{"formula": "HfTiS4", "sg": "No. 18", "xc": "HSEsol", "calculated bandgap energy [eV]": 1.19}
{"formula": "PtNiZn2", "case": "thin (110)-oriented layer, ~9 Å slab cut parallel to the {101} planes of the tetragonal parent structure", "xc": "GGA-PBEsol", "lattice parameter a [Å]": 4.354, "b [Å]": 5.489, "average nearest-neighbour interatomic distance [Å]": 2.512, "thickness d from the bottommost to the topmost atom [Å]": 6.709}
{"formula": "TiCo", "sg": "No. 123", "xc": "r²SCAN", "density of states N(E) averaged over approximately EF ± 0.4 eV [states/eV per atom]": 0.610, "spin polarization ratio near the Fermi energy [%]": 64.32, "largest on-site spin moment [Bohr magnetons]": 1.288}
{"formula": "Sc2InAlO6", "sg": "R3", "case": "neutral O interstitial, 40-atom cell, from the pure elements", "xc": "LAK", "remark": "doubtful: it includes the strain energy of another functional's geometry", "E_form [eV]": 1.93}
{"formula": "ZrGe2Si3N8", "sg": "No. 12", "xc": "MACE-MPA-0 (machine-learned potential)", "enthalpy of formation [eV per atom]": -0.49}
{"formula": "GaAl2NP2", "sg": "I-4m2", "case": "(100) surface, 3.7 Å film", "xc": "GGA-PBE", "average nearest-neighbour interatomic distance [Å]": 2.076, "slab thickness between the outermost nuclei [Å]": 4.077, "closest atom–atom distance [Å]": 1.817}
{"formula": "HfSn3S8", "sg": "P-3m1", "xc": "rVV10", "maximum phonon frequency at Γ (simulation cell) [1/cm]": 318.2, "excess enthalpy over a mechanical mixture of P-3m1 HfS2 and P-3m1 SnS2 [meV per atom]": 46.73}
{"formula": "Bi2GeO5", "sg": "No. 36", "case": "F_i (q = 0) center, 32-atom host supercell", "expt.": "Bi2GeO5 (orthorhombic, Cmc21): optical gap = 3.35 eV (powder, nanostructure, from absorption edge near 370 nm, nanosheet microflowers, UV-vis diffuse reflectance)", "xc": "PBE+D3(BJ)", "calculated maximum gap around the Fermi energy [eV]": 2.244, "calculated electronic gap between occupied and empty levels [eV]": 0.219}